DFT results

Crystal & Space group & System & Functional & Remark & Result \\
\hline
beta-N4Si3 & - & nitrogen vacancy defect adjacent to hafnium replacing silicon (VN–HfSi), charge -3, on the N site with 3 Si at 1.73 to 1.74 Å, atom: Hf with 3 N at 2.05 to 2.09 Å and 2 Si at 2.57 Å, part of the defect & r2SCAN & the vacancy's electrons may be shared out unevenly & ground-state partial charge on hafnium from Bader analysis 1.72 e \\
Ti5Si3 & P63/mcm & dissolved Ir, rich limits set by the pure elements or spontaneous vacancies, ignoring other compounds & r2SCAN & this method missed its lab check & equilibrium activation energy Q for diffusion via Ti vacancies in the Ti-rich limit, measured from its lowest-energy site 6.94 eV; equilibrium activation energy for diffusion by the Ti vacancy mechanism, relative to its most stable site (Si-rich limit) 4.27 eV \\
bixbyite In2O3 & - & interstitial fluorine adjacent to magnesium replacing indium (F_i–Mg_In), charge -1, spin 1/2, on the In site with 6 O at a mean 2.18 Å, about C1 symmetry, nucleus: Mg with 6 O at 2.01 to 2.20 Å, part of the defect, 2.01 Å from the atom with the most spin & HSE06 & a lower, rearranged state exists; the isotropic part lacks core polarization & ²⁵Mg isotropic hyperfine coupling constant 3.32 MHz; anisotropic ²⁵Mg hyperfine coupling constant b (A∥ = a + 2b) -0.36 MHz \\
C on Ga's site with added H near the interface of Al2O3 on GaN(0001) & - & 3.3 Å into the GaN from interface 1, the Ga face, (0001), of GaN against Al2O3 & r2SCAN & one site in one model; the passivant doesn't stay bonded at the defect; not checked against measurements & ΔE_rxn for passivation at EF = (EC + EV)/2 of GaN (molecular H2 reservoir, negative = exothermic) -0.77 eV \\
alpha-Al2O3 & R-3c & Hg on Al's site, charge +2, spin 1/2, about C1 symmetry, nucleus: Hg with 6 O at 2.00 to 2.18 Å, part of the defect, 2.18 Å from the atom with the most spin & r2SCAN on HSE06 geometries & - & Voronoi spin population of the atom 0.179 electrons \\
electron-induced heterolysis Co(CF3)(CO)4 → Co(CO)4⁺ + CF3⁻ in the gas phase & - & - & r2SCAN-D4//ωB97X-D3(BJ) & not checked against measurements; a ground state's spin is unsure & thermochemical threshold at 0 K 8.69 eV \\
bare Nb(110) following oxygen adsorption, 1.1 × 10¹⁴ cm⁻² O added & - & reaction 1/2 O2(g) → O(surface), 0.92 nm² supercell & r2SCAN+rVV10 & this method missed its lab check & average reaction energy from zero to this coverage -5.16 eV \\
V_O with NH added near the interface between amorphous SiO2 and monolayer MoS2 & - & 1.8 Å deep in a-SiO2, measured from interface 1 & HSE06+D3(BJ) & one site in one model; not checked against measurements & passivation reaction energy (negative if exothermic) exchanging atoms with N2 molecules and H2 molecules (Fermi level at mid-gap of monolayer MoS2) -3.49 eV; passivation reaction energy (negative if exothermic) from NH3, releasing H2 (Fermi level at mid-gap of monolayer MoS2) -2.37 eV \\
CH3 adsorbed on Al/Sc-terminated Al3Sc(111) precovered with 2.5 acac per nm² & - & 2.03 nm² cell, acac: acetylacetonate & optB88-vdW//rev-vdW-DF2 & the same calculation in rev-vdW-DF2 missed its lab check on clean surfaces & adsorption energy E_ads (negative = bound) -1.98 eV \\
decomposition of chemisorbed or physisorbed CCH2NH2 to surface-bound CCHNH2 and H on Co/Si-terminated CoSi2(110) & - & - & optB88-vdW//rev-vdW-DF2 & not checked against measurements & reaction energy for separately adsorbed reactants and products 0.11 eV \\
aqueous-phase Si–O bond cleavage of Si(NH2)3–OSiH3 (silicon oxynitride cluster) involving two HF & - & 3 extra explicit H2O, [preassociated etchant] = 1 M, associative mechanism & PBE0-D3(BJ)/SMD//B3LYP-D4 & this method missed its lab check; the change with temperature is unreliable; probably overstates the barrier, as another protonated group would leave first & base-10 logarithm of the per-bond Eyring rate in s⁻¹ at 80 °C and a pre-associated etchant concentration of 1 mol L⁻¹ 2.1 \\
gas-phase dissociative electron attachment e⁻ + SeCl(OtBu) → Se(OtBu)⁻ + Cl & - & - & ωB97M-V//ωB97X-D3(BJ) & not checked against measurements & thermochemical threshold at 0 K 0.86 eV \\
w-AlN & - & titanium replacing aluminum adjacent to scandium replacing aluminum (TiAl–ScAl), charge -1, spin 1, about Cs symmetry, nucleus: N with 2 Al at 1.81 Å, 1 Ti at 2.03 Å and 1 Sc at 2.05 Å, 2.03 Å from the atom with the most spin & HSE06 & - & ¹⁴N A-tensor eigenvalue of smallest magnitude -1.92 MHz; intermediate-magnitude principal value of the ¹⁴N hyperfine tensor -3.22 MHz; ¹⁴N hyperfine A-tensor eigenvalue with the largest absolute value -4.57 MHz; core polarisation term of the ¹⁴N isotropic HFCC 0.27 MHz \\
F-decorated V_O near the interface of Al-doped HfO2/SiO2 on Si(001) & - & 0.5 Å into the amorphous SiO2 from interface 2, the first interface of SiO2 with HfO2 & r2SCAN & one site in one model; the passivant doesn't stay bonded at the defect; includes a wider rearrangement of the stack; the same calculation in HSE06 missed its lab check & E(+1/-1) − EV, with EV of Si 0.26 eV \\
clean InN(0001)-2×2 with In adatoms & - & reaction B(C2H5)3(g) → B(C2H5)2* + C2H5* (dissociative adsorption; B(C2H5)2 goes to the In adatom and C2H5 to the In rest atom) at an adatom and the nearest rest atom (bare In and bare In), 1.30 nm² cell & r2SCAN+rVV10 & its electronic state is in doubt; the path was followed in a higher electronic state; the surface has already gained unpaired spins & ZPE contribution to the surface reaction barrier Ea, referenced to the adsorbed reactant -0.08 eV; ZPE contribution to the adsorption energy of the precursor state before reaction -0.02 eV \\
polar o-ZrO2 co-doped on the cation sublattice with La (12.5%) and Mo (6.25%) & - & at zero stress, single quasirandom Zr26La4Mo2O64 supercell without domain walls, tensor axes: 1 long axis, 3 along P (P = 0 in fluorite) & r2SCAN & not checked against measurements & elastic constant C44 62 GPa; elastic constant C55 42 GPa; elastic constant C66 81 GPa \\
α-quartz GeO2 & #152 & interstitial hydrogen (H_i), net magnetization 1 μB (q = 0), 0 μB (q = -1) & r2SCAN & one charge is never the lowest (negative U); from an extrapolated curve; such values missed their lab check & lattice relaxation energy in charge state -1, starting from the relaxed structure of charge state 0 1.48 eV \\
AlAs & F-43m & Be on Al's site at the As core of the perfect 60° dislocation, Burgers vector 1/2⟨110⟩, line along ⟨110⟩, glide plane (111), core structure: glide set, with a 5/7 ring and a single period, one defect per 16.1 Å of line & r2SCAN & - & distance between Be and its closest neighboring atom at the core, charge +1 2.19 angstrom; net atomic charge of Be at the dislocation core from Löwdin population analysis, charge state +1 1.39 e; lowest-energy site to core center distance (q = +1) 3.4 angstrom; percentage excess in Voronoi volume, in the pristine core, at its preferred site in charge state +1 -5.5 % \\
uncovered (0001) face of cobalt & - & O atom (bonded to C, and to 2 Co of the surface) of intact adsorbed tBuCOOH, adsorbed at a surface density of 1.19 × 10¹⁴ per cm² & RPBE ΔSCF on r2SCAN+rVV10 geometries & its lab check passed, but had no case like this & EB(O 1s) (EF = 0, calibrated to one experimental line) 532.56 eV \\
TiCpCl3 adsorbed on Si-terminated C54-TiSi2(111) precovered with 17.6 Ti per nm² & - & supercell area of 1.36 nm² & optB88-vdW//rev-vdW-DF2 & the same calculation in rev-vdW-DF2 missed its lab check on clean surfaces; the program warned about an electronic state; an adsorbed state may be short-lived; it may split as it lands; it binds differently on the clean surface & shift in adsorption energy vs. the clean surface (positive if weaker) -3.90 eV \\
amorphous ternary oxide containing indium and zinc in a mole ratio of 1 to 3 & - & In atom (bonded to 5 O; 3.95 Å from the defect) at interstitial H (charge -1; as H on metal; nearest metals Zn at 1.7 Å, In at 1.9 Å, Zn at 2.2 Å, In at 2.5 Å and Zn at 2.9 Å) & r2SCAN & not checked against measurements; a learned potential made the glass; usually not the lowest form at this charge; without the cell's charged background, about 0.2 eV higher per unit of positive charge; with the core hole its sign may differ & In 1s XPS binding energy shift (initial-state approximation) referenced to the mean of all In sites in the defect-free film -0.07 eV; change in the atom's initial-state In 1s binding energy on introducing the defect -0.05 eV \\
Si on Ta's site in amorphous Ta40W35Si25 & - & mean over sites & PBEsol on r2SCAN geometries & not checked against measurements; a learned potential made the glass; only 2 sites gave a value; sites were chosen for an easy hop of the host's atom & activation barrier for a jump into an adjacent vacant Ta site 0.13 eV \\
tetragonal (P42/nmc) Hf0.75Zr0.25O2 with Y on 12.5% of the cation sites and compensating vacancies on 3.12% of the O sites & - & stress-free, one quasi-random Hf21Zr7Y4O62 cell & r2SCAN & the same calculation in r2SCAN+rVV10 missed its lab check; the tetragonal cell has distorted in this method & relative energy with respect to the ferroelectric Pca2_1 phase -0.9 meV per formula unit \\
bare Cu2O(111) & - & Cl atom (bonded to 2 Cu of the surface; one of 2 alike) of reacted Si2Cl6 (split into Cl4Si2 (on Cu and O) and 2 × Cl (on Cu)), coverage 0.81 per nm² & HSE06 ΔSCF on r2SCAN+rVV10 geometries & its lab check passed, but had no case like this; another termination may be more stable; the surface is metastable, as it has a lower form; other products may be lower & Cl 2p3/2 BE (vs. E_vac of the adsorbate-free surface, one-point calibration to experiment) 202.90 eV \\